CdHgSTe (space group P3m1) was studied in Stillinger-Weber (force field), where its shear modulus (Hill average) equals 21.07 GPa, its Young's modulus (Hill average) equals 55.11 GPa, its elastic constant C11 equals 70.66 GPa, its elastic constant C12 equals 31.49 GPa, its elastic constant C13 equals 34.74 GPa and its elastic constant C33 equals 91.51 GPa.
The neutral H interstitial in HfO2 (space group Pca2_1, #29) (24-atom cell, O-rich) was studied in LDA (remark: doubtful: it includes the strain energy of another functional's geometry), where its defect formation energy equals 2.30 eV.